PBE0-D3(BJ)//ωB97X-D3(BJ) run on the gas-phase dissociative electron attachment e⁻ + GaBr3(thf) → GaBr2(thf) + Br⁻, thf: tetrahydrofuran (remark: not checked against measurements) finished: thermochemical threshold energy at 0 K = 0.52 eV
transition-state theory on ωB97M-V//r2SCAN+rVV10 run on amorphous TiO2 with 4.1 OH per nm², reaction OH* + AcOH → OAc* + H2O (AcOH = acetic acid), 1.46 nm² cell, gas at 10 Pa (remark: r2SCAN+rVV10 missed its lab check on sticking probabilities; one patch of a glass that a learned potential made) finished: Arrhenius activation energy of the reaction from the adsorbed state (250 °C) = 0.20 eV, log10 of the rate constant of the reaction from the adsorbed state in s⁻¹ (250 °C) = 10.7, log10 of the reverse rate constant in s⁻¹ (250 °C) = 11.7, log10 of the reaction probability per collision (250 °C) = 0.0